When one impact of a neutral 4 eV Xe atom on bare Pt(111) (incident at 45° from the normal, on a line that passes 1.72 Å from Pt at the top and 1.99 Å from Pt at the top, slab at 0 K, depths below the host's highest atom, negative above it) is calculated with r²SCAN molecular dynamics (remark: one trajectory, not a mean), the kinetic energy of the slab (at 172.7 fs) is 0.63 eV, the kinetic energy of the slab (at 244.7 fs) is 0.43 eV, the kinetic energy of the slab (at 304.7 fs) is 0.55 eV, the kinetic energy of the slab (at 364.7 fs) is 0.67 eV, the kinetic energy of the slab (at 424.7 fs) is 0.51 eV and the kinetic energy of the slab (at 466.7 fs) is 0.41 eV.
When one impact of a neutral 5 eV H atom on (100)-oriented Si slab with a 2×1 reconstruction and every dimer atom singly terminated by Br (incident along the normal, aimed at a point 0.1 Å from the highest Si atom, on a line that passes 0.77 Å from Br 2.1 Å above the top and 0.10 Å from Si at the top, slab at 0 K, depths below the host's highest atom, negative above it) is calculated with r²SCAN molecular dynamics (remark: the total energy wasn't well conserved; one trajectory, not a mean), the kinetic energy of the slab (at 143.3 fs) is 1.16 eV.
When one impact of a neutral 15 eV Ar atom on clean (110) surface of tungsten (perpendicular incidence, nominal impact point 0.1 Å from the topmost W, incidence axis 0.10 Å from W in the top layer and 1.48 Å from W 2.1 Å below that layer, T$_{s}$ = 0 K, depth zero at the host's topmost atom and increasing into the bulk) is calculated with r²SCAN molecular dynamics (remark: one trajectory, not a mean), the kinetic energy of the slab (at 51 fs) is 5.93 eV, the kinetic energy of the slab (at 61.7 fs) is 4.13 eV, the kinetic energy of the slab (at 72.2 fs) is 2.75 eV, the kinetic energy of the slab (at 115.2 fs) is 2.09 eV and the kinetic energy of the slab (at 157.2 fs) is 2.68 eV.